With r2SCAN+rVV10, we obtain for RbHf2S4 in P21/m (no spin) a computed energy band gap of 0.00 eV. Calculations on Li2CdAs2 in P63mc with r2SCAN+rVV10 yield a computed energy band gap of 0.00 eV. Calculations on Li3Ni2Ga3O8 in R-3m with r2SCAN meta-GGA yield a computed energy band gap of 2.81 eV. With HSE06 hybrid DFT, we obtain for SrFe2O4 in Cmc21 a computed energy band gap of 4.60 eV. With DD-r2SCANH with spin-orbit coupling, we obtain for PbTh3O7 in P21/m a computed energy band gap of 4.52 eV. With r2SCAN+rVV10, we obtain for Mg3SbAs in Pnma a computed energy band gap of 1.77 eV. With HSE06 hybrid DFT, we obtain for Pt4Se3Cl2 in Pmmm a computed energy band gap of 1.18 eV. With HSE06 hybrid DFT, we obtain for K4TlI5 in I4/m a computed energy band gap of 4.08 eV. Calculations on La2NH3 in P-3m1 with HSEsol yield a computed energy band gap of 0.94 eV. Calculations on NaCaBi in Pnma with HSE06 hybrid DFT yield a computed energy band gap of 0.87 eV. With HSE06 hybrid DFT, we obtain for SrC2O5 in C2 a computed energy band gap of 6.91 eV. Calculations on KMnO2 in Cmcm with r2SCAN+U+rVV10 yield a computed energy band gap of 2.37 eV.